First-principles data

ZnFeO(PO4) (Cc) was studied in r²SCAN+U and HSE06, where its elastic constant (C46) equals -12.5 GPa. Within r²SCAN+rVV10 and r²SCAN, SrAu2GeS4 (I222) is found to have an elastic constant (C44) of 4.4 GPa, an elastic constant (C55) of 13.8 GPa and an elastic constant (C66) of 8.9 GPa. Within r²SCAN, cesium cadmium orthophosphate (P21) is found to have an elastic constant (C44) of 14.6 GPa, an elastic constant (C55) of 12.9 GPa, an elastic constant (C66) of 18.2 GPa, an elastic constant (C15) of -4.6 GPa, an elastic constant (C25) of 3.3 GPa and an elastic constant (C35) of -6.0 GPa. Within r²SCAN and PBEsol+U, Cu4FeGe2S7 (C2) is found to have an elastic constant (C44) of 51.5 GPa, an elastic constant (C55) of 31.4 GPa, an elastic constant (C66) of 50.6 GPa, an elastic constant (C15) of -13.3 GPa, an elastic constant (C25) of -2.4 GPa and an elastic constant (C35) of 11.4 GPa. Er3CuGeS7 (P63) was studied in r²SCAN, where its elastic constant (C11) equals 134 GPa, its elastic constant (C12) equals 43.5 GPa, its elastic constant (C13) equals 55.2 GPa, its elastic constant (C33) equals 67.3 GPa and its elastic constant (C44) equals 40.9 GPa. Within r²SCAN+U and HSE06, BaNiFeF7 (Cc) is found to have an elastic constant (C46) of 2.6 GPa. NaCaSiO3(OH) (P21) was studied in r²SCAN, where its elastic constant (C44) equals 51.8 GPa, its elastic constant (C55) equals 57.4 GPa, its elastic constant (C66) equals 54.3 GPa, its elastic constant (C15) equals -0.5 GPa, its elastic constant (C25) equals 9.0 GPa and its elastic constant (C35) equals 12.4 GPa. Within r²SCAN, Cd2OS (Cmc21) is found to have an elastic constant (C11) of 129 GPa, an elastic constant (C12) of 62.4 GPa, an elastic constant (C13) of 61.4 GPa, an elastic constant (C22) of 135 GPa, an elastic constant (C23) of 76.4 GPa and an elastic constant (C33) of 83.9 GPa. Within r²SCAN, LiHgPO4 (P-421m) is found to have an elastic constant (C11) of 146 GPa, an elastic constant (C12) of 111 GPa, an elastic constant (C13) of 64.2 GPa, an elastic constant (C33) of 83.4 GPa, an elastic constant (C44) of 27.0 GPa and an elastic constant (C66) of 63.7 GPa. Ag2SiP2 (I-42d) was studied in r²SCAN, where its elastic constant (C11) equals 165 GPa, its elastic constant (C12) equals 45.3 GPa, its elastic constant (C13) equals 72.2 GPa, its elastic constant (C33) equals 142 GPa, its elastic constant (C44) equals 46.1 GPa and its elastic constant (C66) equals 26.5 GPa. CaLaMnCrO6 (Pc) was studied in r²SCAN+U and HSE06, where its elastic constant (C11) equals 332 GPa, its elastic constant (C12) equals 134 GPa, its elastic constant (C13) equals 132 GPa, its elastic constant (C22) equals 312 GPa, its elastic constant (C23) equals 107 GPa and its elastic constant (C33) equals 340 GPa. LaTiTaO6 (C2) was studied in r²SCAN, where its elastic constant (C46) equals -7.9 GPa. Within r²SCAN, SrZnB2O5 (C2) is found to have an elastic constant (C11) of 167 GPa, an elastic constant (C12) of 36.0 GPa, an elastic constant (C13) of 56.6 GPa, an elastic constant (C22) of 160 GPa, an elastic constant (C23) of 38.2 GPa and an elastic constant (C33) of 74.1 GPa. Within r²SCAN+rVV10 and r²SCAN, In2S5 (Cc) is found to have an elastic constant (C44) of 16.0 GPa, an elastic constant (C55) of 20.8 GPa, an elastic constant (C66) of 9.6 GPa, an elastic constant (C15) of -0.2 GPa, an elastic constant (C25) of -0.2 GPa and an elastic constant (C35) of -5.9 GPa. Ag2MgTiSe4 (I-4) was studied in r²SCAN+rVV10 and r²SCAN, where its elastic constant (C16) equals 0.4 GPa. TaMo2O8 (Cm) was studied in r²SCAN+U and HSE06, where its elastic constant (C11) equals 145 GPa, its elastic constant (C12) equals 42.4 GPa, its elastic constant (C13) equals 30.5 GPa, its elastic constant (C22) equals 115 GPa, its elastic constant (C23) equals 9.8 GPa and its elastic constant (C33) equals 28.0 GPa.